pristine TiN(100), reaction RuO4 → RuO3* + O* at a full inhibitor layer of benzaldehyde (bound by benzaldehyde → benzaldehyde*; 2.2 per nm²), less one molecule per cell,, 1.78 nm² cell by optB88-vdW//r²SCAN+rVV10 (remark: not checked against measurements; its electronic state is in doubt; other bonds change too) -> ΔE_r for forming the adsorbed products from the non-interacting reactants -7.67 eV
O-MoOF3*-bearing amorphous HfO2 surface with 6.7 OH per nm², made by O-H* + MoOF4 → O-MoOF3* + HF, reaction MoOF3* + H2 → MoHOF2* + HF, 1.19 nm² cell by optB88-vdW//r²SCAN+rVV10 (remark: not checked against measurements; one patch of a glass that a learned potential made; the precursor's own reaction is doubtful) -> ΔE_r for forming the adsorbed products from the non-interacting reactants 0.92 eV, energy of the separated products relative to the separated reactants 1.47 eV, by-product desorption energy 0.55 eV
clean W(110), reaction HfCp(NMe2)3 → Hf(C5H5)(NMe2)2* + NMe2* (HfCp(NMe2)3 = (cyclopentadienyl)tris(dimethylamido)hafnium) at a full inhibitor layer of butyltrihydroxysilane (bound by Si(nBu)(OH)3 → SiC4H11O3* + ½ H2; 5.4 per nm²), 1.48 nm² cell, gas at 10 Pa by transition-state theory on r²SCAN+rVV10 (remark: not checked against measurements; a surface atom is drawn up, over an unknown barrier; from a constrained structure, not a true saddle; the final products' energy is unknown; with estimated vibrations) -> log10(r_net / s⁻¹) per site at 150 °C, competing reactions neglected -134.8, log10(r_net / s⁻¹) per site at 250 °C, competing reactions neglected -110.4, log10(r_net / s⁻¹) per site at 350 °C, competing reactions neglected -93.8
a-SiO2 with 4.1 F/nm², reaction F* + MoOCl4 → Cl* + MoOFCl3, 1.45 nm² cell by r²SCAN+rVV10 (remark: not checked against measurements; one patch of a glass that a learned potential made; the slab has a lower form) -> ΔE_r for forming the adsorbed products from the non-interacting reactants 0.06 eV, energy of the separated products relative to the separated reactants 0.44 eV, by-product desorption energy 0.37 eV
clean Cu(111), trihydrido(trimethylamine)aluminium adsorbed on a full inhibitor layer of butanethiol (bound by BuSH → C4H9S* + ½ H2; 6.1 per nm²), less one molecule per cell,, 1.48 nm² cell, gas at 10 Pa by transition-state theory on r²SCAN+rVV10 (remark: not checked against measurements; it binds more strongly between the inhibitors; rates may be too high at low temperature; with estimated vibrations) -> log10 of the equilibrium fractional coverage by the intact molecule at 250 °C, ignoring reactions -9.2
clean Ru(0001), reaction Ru(tmm)(CO)3 → Ru(tmm)(CO)2* + CO* (Ru(tmm)(CO)3 = tricarbonyl(trimethylenemethane)ruthenium) at a full inhibitor layer of butylsilane (bound by SiH3(nBu) → SiC4H10* + H2; 6.3 per nm²), 1.57 nm² cell by optB88-vdW//r²SCAN+rVV10 (remark: not checked against measurements; from a constrained structure, not a true saddle; other bonds change too; the inhibitors move aside, over an unknown barrier; the reference layer relaxed to a lower form) -> TS energy relative to separated reactants 7.23 eV, E_a from the adsorbed state 7.72 eV, inhibitor-induced shift in transition-state energy (inhibited minus uninhibited surface, each at its best site) 10.38 eV